TaMo<sub>2</sub>SnSe<sub>3</sub>S<sub>5</sub> [P3m1] | PBE+D3(BJ) | energy of formation -0.67 eV per atom
SrIn<sub>2</sub>Ag [P4/mmm] | DFT (PBEsol) | energy of formation -0.27 eV per atom
SiSb [P63/mmc] | DFT (r2SCAN) (remark: doubtful: it includes the strain energy of another functional's geometry) | energy of formation 0.36 eV per atom
AuCu<sub>3</sub>Sn<sub>4</sub> [Pmma] | PET-MAD-S 1.6 (machine-learned potential) | energy of formation 0.01 eV per atom
Cs<sub>2</sub>LiInI<sub>6</sub> [P4/mmm] | DFT (PBE) (remark: doubtful: it includes the strain energy of another functional's geometry) | energy of formation -1.14 eV per atom
CdSn2MgO4 [Imm2] | DFT (LDA) (remark: doubtful: it includes the strain energy of another functional's geometry) | energy of formation -1.60 eV per atom
Cd8S2Se3Te3 [Pm] | PET-MAD-S 1.6 (machine-learned potential) | energy of formation -0.68 eV per atom
ReMoO<sub>6</sub> [P4/mmm] | DFT (PBEsol) (remark: doubtful) | energy of formation -1.82 eV per atom